Calculated properties

When the (100) BaZn2AlSn surface in I4mm (11.5 Å film) is calculated with r2SCAN+D3(BJ)+SOC, the γ_surf is 0.93 J/m2.

When the (100) RaAgPoF surface in P4/nmm (9.4 Å film) is calculated with r2SCAN, the γ_surf is 0.35 J/m2.

When the (100) surface of SnZn2Sb2 in I4cm (16.6 Å film) is calculated with PBEsol, the γ_surf is 0.45 J/m2.

We ran r2SCAN on the (010) arsenopyrite-type FeAsSe surface (11.6 Å film) and found that its γ_surf is 1.14 J/m2.

We ran HSE06 on the (11-20) FeIr2Pd surface in R3m (6.7 Å film) (remark: doubtful: it includes the strain energy of another functional's geometry) and found that its γ_surf is 2.03 J/m2.

We ran HSE06 on the (110) Mn2CoSn surface in F-43m (6.3 Å film) (remark: doubtful: it includes the strain energy of another functional's geometry) and found that its γ_surf is 0.64 J/m2.

When the (11-20) surface of CoAgCu5 in R3m (5.2 Å film) is calculated with r2SCAN, the γ_surf is 1.58 J/m2.

When the (010) WSnS3Te surface in Imm2 (8.7 Å film) is calculated with vdW-DF2 (remark: doubtful: it includes the strain energy of another functional's geometry), the γ_surf is 0.13 J/m2.

When the (001) Al2MoO6 surface in P42/mnm (8.6 Å film) is calculated with PET-MAD-S 1.6 (machine-learned potential), the γ_surf is 1.49 J/m2.

When the (11-20) ScAuSi surface in P-6m2 (8.4 Å film) is calculated with PET-MAD-S 1.6 (machine-learned potential), the γ_surf is 1.54 J/m2.

We ran PBEsol on the (100) Pt7SnSb2 surface in I4/mmm (5.9 Å film) and found that its γ_surf is 1.42 J/m2.

We ran vdW-DF2 on the (100) Ta2MoGa2 surface in P4/mbm (13.4 Å film) (remark: doubtful: it includes the strain energy of another functional's geometry) and found that its γ_surf is 1.70 J/m2.

When the (10-10) TiNi3Zn2 surface in P-3m1 (7.1 Å film) is calculated with BEEF-vdW (remark: doubtful: it includes the strain energy of another functional's geometry), the γ_surf is 1.87 J/m2.

When the (11-20) Mo2AlC surface in R3m (6.0 Å film) is calculated with HISS (remark: doubtful: it includes the strain energy of another functional's geometry), the γ_surf is 2.80 J/m2.

We ran r2SCAN on the (001) NbMo2 surface in I4/mmm (14.3 Å film) and found that its γ_surf is 3.94 J/m2.

We ran MACE-MPA-0 (machine-learned potential) on the (100) BaCo2Ga5 surface in Immm (6.1 Å film) and found that its γ_surf is 0.90 J/m2.

We ran MACE-MPA-0 (machine-learned potential) on the (001) CaNi4Si6 surface in I-42m (12.6 Å film) and found that its γ_surf is 1.22 J/m2.

We ran r2SCAN on the (101) In4Sn surface in P4/nbm (9.2 Å film) and found that its γ_surf is 0.35 J/m2.

We ran MACE-MPA-0 (machine-learned potential) on the (110) Ca5Ag4Zn surface in P4/mmm (7.8 Å film) and found that its γ_surf is 0.54 J/m2.

When the (11-20) Ti2Nb2C3N surface in R-3m (6.2 Å film) is calculated with PBEsol, the γ_surf is 3.40 J/m2.

When the (100) Mg2ScSn3 surface in Cmmm (4.5 Å film) is calculated with MACE-MPA-0 (machine-learned potential), the γ_surf is 0.64 J/m2.

When the (100) Sc5PSe4 surface in I4/m (4.3 Å film) is calculated with HSE03 (remark: doubtful: it includes the strain energy of another functional's geometry), the γ_surf is 0.86 J/m2.

When the (110) Ti4FePd3 surface in P4/mmm (8.0 Å film) is calculated with HSE12s (remark: doubtful: it includes the strain energy of another functional's geometry), the γ_surf is 1.99 J/m2.

When the (001) surface of Ti2BN in Cmcm (4.5 Å film) is calculated with PET-MAD-S 1.6 (machine-learned potential), the γ_surf is 3.25 J/m2.

We ran r2SCAN on the (100) Cu2MnSiS4 surface in I-42m (10.6 Å film) and found that its γ_surf is 1.01 J/m2.

We ran PBEsol on the (010) Sc6ZnAl5 surface in Cmmm (21.2 Å film) and found that its γ_surf is 1.47 J/m2.

We ran r2SCAN+SOC on the (001) Hf2TaNbGe2 surface in Immm (7.3 Å film) (remark: doubtful: it includes the strain energy of another functional's geometry) and found that its γ_surf is 1.79 J/m2.

We ran MS-PBEl on the (11-20) WAlN2 surface in P3m1 (4.5 Å film) (remark: doubtful: it includes the strain energy of another functional's geometry) and found that its γ_surf is 1.68 J/m2.

We ran optB88-vdW on the (010) Li5NBr2 surface in Immm (9.0 Å film) (remark: doubtful: it includes the strain energy of another functional's geometry) and found that its γ_surf is 0.54 J/m2.

When the (001) YbAuIn2 surface in Cmcm (3.8 Å film) is calculated with MS-PBEl (remark: doubtful: it includes the strain energy of another functional's geometry), the γ_surf is 0.96 J/m2.

We ran PBEsol on the (101) PdSn4 surface in P4/nbm (8.5 Å film) and found that its γ_surf is 0.62 J/m2.

When the (11-20) La2RhPtP2 surface in P-6m2 (8.3 Å film) is calculated with r2SCAN, the γ_surf is 1.36 J/m2.